First-principles data

When a C atom (bonded to H, 2 C and Ru, and to Mo of the surface; C-C 1.44 to 1.49 Å, C-Ru 2.18 Å, C-surface Mo 2.46 Å) of intact adsorbed (benzene)(1,3-cyclohexadiene)ruthenium on pristine Mo(110) (coverage = 0.89/nm2) is calculated with r2SCAN ΔSCF on r2SCAN+rVV10 geometries (remark: not checked against measurements; partly dissociated, with a bond stretched by over 18%), the core-level C 1s binding-energy shift (relative to C bonded to H, 2 C and Ru in gaseous Ru(C6H6)(chd), 1.42, 1.43 and 2.13 Å from its heavy neighbours, after adding the adsorbate-free surface's work function) is -0.44 eV, the initial-state part of the C 1s shift (relative to C bonded to H, 2 C and Ru in gaseous Ru(C6H6)(chd), 1.42, 1.43 and 2.13 Å from its heavy neighbours, after adding the adsorbate-free surface's work function) is 2.12 eV and the final-state (screening) part of the C 1s shift (relative to C bonded to H, 2 C and Ru in gaseous Ru(C6H6)(chd), 1.42, 1.43 and 2.13 Å from its heavy neighbours, after adding the adsorbate-free surface's work function) is -2.56 eV.

We ran PBEsol on the band of the bend of OH bonded to two Hf (the lower in wavenumber of 2 such; 2 modes per cell) at the reacting site after the step O-H* + MoOCl4 → O-MoOCl3* + HCl on HfO2(-111) (monoclinic, hydroxylated, terminal OH 2.3/nm², bridging OH 2.3/nm²) (cell covering 1.3 square nanometres) (remark: such values missed their lab check in r2SCAN+rVV10; other bonds also changed, which the equation doesn't show; the product may have lower forms; less sure, as it couples to atoms that were held) and found that its harmonic freq. (intensity-weighted avg.) is 845 cm^-1.